Calculated properties

Al₂C₂HfTa₃ (space group P3m1, no. 156)
functional: DFT-PBE
V/N: 15.0 Å³/atom